DFT results

At the LAK level, TaMoN2 in Pmm2 (remark: doubtful: it includes the strain energy of another functional's geometry) shows a formation energy from the elements of -0.79 eV atom⁻¹. According to r2SCAN+D4, the (110) surface of ZnCdO2 in P4/mmm (9.0 Å film) has a surface energy γ of 0.74 J/m^2. According to PBE, the rhombohedral SnPbSSe (11-20) surface in R3m (4.3 Å film) has a surface energy γ of 0.13 J/m^2. According to PW91, the (100) surface of orthorhombic MgGeN2 in Pna21 (11.0 Å film) has an ionization potential of 4.62 eV.